- amorphous SiO₂ film surface with an areal OH density of 4.1/nm², reaction O-H* + HfCp(NMe2)3 → O-Hf(C5H5)(NMe2)2* + HNMe2 (HfCp(NMe2)3 = (cyclopentadienyl)tris(dimethylamido)hafnium) at a full inhibitor layer of trimethoxy(phenyl)silane (bound by SiPh(OMe)3 + H* → SiC8H11O2* + CH4O; 2.1 per nm²), A = 1.45 nm² per cell: r2SCAN+rVV10 (remark: not checked against measurements; an unconfirmed saddle; one patch of a glass that a learned potential made; the slab has a lower form) transition-state energy (relative to the separated reactants) 0.08 eV, activation barrier (from the adsorbed state) 0.85 eV, shift of the transition-state energy by the inhibitor (inhibited less uninhibited surface, each at its best site) 1.67 eV
- clean Ru(0001), reaction HfCpCl3 → Hf(C5H5)Cl2* + Cl* (HfCpCl3 = trichloro(cyclopentadienyl)hafnium) at a full inhibitor layer of (dimethylamino)trimethylsilane (bound by SiMe3(NMe2) → SiC5H14N* + ½ H2; 1.9 per nm²), less one molecule per cell,, A = 1.57 nm² per cell: r2SCAN+rVV10 (remark: not checked against measurements; an unconfirmed saddle) transition-state energy (relative to the separated reactants) -2.69 eV, activation barrier (from the adsorbed state) 0.15 eV, shift of the transition-state energy by the inhibitor (inhibited less uninhibited surface, each at its best site) 0.19 eV
- amorphous Si3N4 with 4.3 NH2 and 4.3 NH per nm², reaction N-H* + Ru(tmm)(CO)3 → N-Ru(CO)3(tmm·H)* (Ru(tmm)(CO)3 = tricarbonyl(trimethylenemethane)ruthenium) at a full inhibitor layer of benzoic acid (bound by PhCOOH + NH2* → C7H5O2* + NH3; 4.3 per nm²), 1.16 nm² cell: ωB97M-V//r2SCAN+rVV10 (remark: not checked against measurements; from a constrained structure, not a true saddle; its edge-sharing tetrahedra may be unusually reactive; one patch of a glass that a learned potential made; the slab has a lower form) transition-state energy (relative to the separated reactants) 4.35 eV, activation barrier (from the adsorbed state) 4.92 eV, shift of the transition-state energy by the inhibitor (inhibited less uninhibited surface, each at its best site) 3.80 eV
- amorphous Al₂O₃ film surface with an areal OH density of 7.2/nm², reaction [C6H6N]* + Mo(MeCp)(CO)2(NO) → [C6H6N]Mo(MeCp)(CO)(NO)* + CO (Mo(MeCp)(CO)2(NO) = dicarbonyl(methylcyclopentadienyl)(nitrosyl)molybdenum) at a full inhibitor layer of aniline (bound by aniline + OH* → C6H6N* + H2O; 4.5 per nm²), A = 1.11 nm² per cell: ωB97M-V//r2SCAN+rVV10 (remark: not checked against measurements; from a constrained structure, not a true saddle; one patch of a glass that a learned potential made; the slab has a lower form) transition-state energy (relative to the separated reactants) 3.78 eV, activation barrier (from the adsorbed state) 4.46 eV
- clean W(110), reaction Zr(NMe2)4 → Zr(NMe2)3* + NMe2* (Zr(NMe2)4 = tetrakis(dimethylamido)zirconium) at a full inhibitor layer of acetic acid (bound by AcOH → C2H3O2* + ½ H2; 7.4 per nm²), A = 1.48 nm² per cell: r2SCAN+rVV10 (remark: not checked against measurements; from a constrained structure, not a true saddle; the inhibitors move aside, over an unknown barrier) transition-state energy (relative to the separated reactants) 5.47 eV, activation barrier (from the adsorbed state) 6.08 eV, shift of the transition-state energy by the inhibitor (inhibited less uninhibited surface, each at its best site) 9.18 eV